- GaN (wurtzite), La content 33.3% of cation sites, zero stress, one Ga$_{32}$La$_{16}$N$_{48}$ special quasirandom structure (SQS), single-domain: PBEsol (remark: not checked against measurements) elastic constant C11 160 GPa, elastic constant C12 92 GPa, elastic constant C13 100 GPa, elastic constant C33 200 GPa, elastic constant C44 32 GPa
- polar orthorhombic (Pca21) Hf0.5Zr0.5O2 with Ce on 6.25% of the cation sites, (111) film at +2% biaxial strain, one quasi-random Hf15Zr15Ce2O64 cell, single domain, axis 1 the long one and 3 along the polarization as counted from fluorite: LDA (remark: not checked against measurements) elastic constant C11 344 GPa, elastic constant C22 383 GPa, elastic constant C33 373 GPa, elastic constant C23 126 GPa, elastic constant C13 107 GPa, elastic constant C12 134 GPa